Computed values

O vacancy near the interface of SiO<sub>2</sub> on the (0001) and (000-1) faces of 4H-SiC, 0.4 Å into the amorphous SiO2 from interface 2, the C face, (000-1), of 4H-SiC against SiO2, total charge 0, reaction: Si-C + H2O → Si-OH + H-C
functional: RPBE
remark: one path at one site in one model; not checked against measurements
E<sub>TS</sub> − E<sub>IS</sub>: 0.18 eV
barrier height for the reverse reaction: 3.12 eV
total-energy change from initial to final state: -2.94 eV

the reaction MoOCl4* → MoOCl3* + Cl* on Si-terminated tetragonal MoSi2(112) precovered with 19.4 Mo per nm², 1.24 nm² cell
functional: optB88-vdW//rev-vdW-DF2
remark: the same calculation in rev-vdW-DF2 missed its lab check on clean surfaces' barriers; the saddle has no imaginary mode on a rigid slab; an earlier saddle may be higher; the clean surface's value is doubtful; the top lies below the separated reactants or products
change in transition-state energy from the clean surface, with both energies relative to the gas: -4.97 eV